formula & system & functional & remark & ²H C_Q [MHz] & electric-field-gradient (EFG) asymmetry η \\
\hline
amorphous indium gallium oxide with an atomic In:Ga ratio of 1:1 & H atom (neighbours Ga at 1.58 Å (which has 3 O), In at 2.01 Å (5 O); nearest O at 2.49 and 2.53 Å) at an O vacancy holding two H (charge +2; as one H on metal and a hydroxyl; the missing O was bonded to 1 In and 2 Ga; nearest metals Ga at 1.6 Å, In at 2.1 Å, Ga at 2.7 Å, Ga at 3.0 Å and In at 3.2 Å) & LAK on r²SCAN geometries & such values missed their lab check, which had only other elements; a learned potential made the glass & 0.085 & 0.24 \\
amorphous InGaZnO4 & H atom (neighbours Zn at 1.66 Å (which has 3 O), Zn at 1.73 Å (3 O); nearest O at 2.49 and 2.51 Å) at interstitial H (charge -1; as H on metal; nearest metals Zn at 1.7 Å, Zn at 1.7 Å, Ga at 2.2 Å, In at 2.8 Å and In at 3.0 Å) & LAK on r²SCAN geometries & such values missed their lab check, which had only other elements; a learned potential made the glass; usually not the lowest form at this charge & 0.055 & 0.25 \\
amorphous InGaZnO_x (In/Ga/Zn molar ratio 1/3/6) & H atom (of a hydroxyl; nearest O at 0.974 and 2.01 Å; its O has Zn at 2.04 Å (which has 5 O), Zn at 2.05 Å (4 O), Ga at 2.11 Å (5 O)) at interstitial H (charge -1; as a hydroxyl; nearest metals Zn at 2.5 Å, Zn at 2.6 Å, Zn at 2.7 Å, Ga at 2.8 Å and Ga at 2.8 Å) & LAK on r²SCAN geometries & such values missed their lab check, which had only other elements; a learned potential made the glass; metals trap two of the electrons, and in HSE06 such forms are almost never as stable as charge +1 & 0.271 & 0.02 \\
amorphous InGaZnO_x (In/Ga/Zn molar ratio 1/1/2) & H atom (neighbours In at 1.85 Å (which has 4 O), Zn at 1.98 Å (4 O); nearest O at 2.62 and 2.64 Å) at an O vacancy holding one H (charge +1; as H on metal; the missing O was bonded to 1 In, 1 Ga and 2 Zn; nearest metals Zn at 1.6 Å, In at 2.0 Å, Ga at 2.5 Å, Zn at 3.1 Å and Zn at 3.3 Å) & HSE06 on r²SCAN geometries & such values missed their lab check, which had only other elements; a learned potential made the glass; includes a lasting rearrangement of the glass & 0.034 & 0.59 \\